Computed values

O3-NaCoO2 (R-3m), (11-20) surface, 5.8 Å film / r²SCAN (remark: doubtful: the run may have ended in a false, metastable or unconverged electronic or spin state) / mean distance to the nearest neighbour 1.989 Å / distance between the film's outermost nuclei 5.021 Å / shortest distance between two atoms 1.818 Å
KNaCu2S2 (Imm2) / GGA-PBEsol / energy of mixing from KCuS and NaCuS in the P63/mmc structure 18.52 meV/atom